DFT results

CH$_3$I(a) → CH$_3$(a) + I(a) on Al$_3$Sc(111)-Al/Sc was studied in harmonic transition-state theory on r2SCAN+rVV10//rev-vdW-DF2 (remark: the same calculation in rev-vdW-DF2 missed its lab check on barriers), where its log10 of the forward rate constant in s⁻¹ (200 °C) equals 6.8, its log10 of the forward rate constant in s⁻¹ (300 °C) equals 7.8, its log10 of the forward rate constant in s⁻¹ (400 °C) equals 8.5, its log10 of the backward rate constant in s⁻¹ (300 °C, per site at unit coverages) equals -6.4 and its log10 of the reaction probability per collision from the gas (300 °C) equals -0.8.